AuAgV₄S₈ (space group Cm) by DFT (PBEsol) → enthalpy of formation -0.84 eV atom⁻¹
Al₄PtRu (space group R3̄m) by r2SCAN meta-GGA → enthalpy of formation -0.66 eV atom⁻¹
Al₃RaBa₂Si₃H₃ (space group R3) by DFT (PBEsol) → enthalpy of formation -0.46 eV atom⁻¹
Hg₃TeSe₂ (space group Cmc2₁) by BLYP → enthalpy of formation -0.29 eV atom⁻¹
VHf₃Se₆Te₂ (space group Pm), 2D form, 1 monolayer by r²SCAN+D3(BJ) → enthalpy of formation -1.11 eV atom⁻¹
Sc₆SeS₅ (space group C2/m) by SevenNet-l3i5 (machine-learned potential) → enthalpy of formation -1.84 eV atom⁻¹
YCaCu₂NaS₄ (space group P4̄2m) by r2SCAN meta-GGA → enthalpy of formation -1.21 eV atom⁻¹
AgSb2Te4 (space group R-3m), sheet, 1 layer by r²SCAN+D3(BJ) → enthalpy of formation -0.06 eV atom⁻¹